Calculated properties

Formula, Symmetry, Case, Method, Work function [eV]
Ni5B2 (311), C2/c, no spin, r²SCAN, 5.04
Co4MnTi3 (01-18), R-3m, -, r²SCAN, 4.44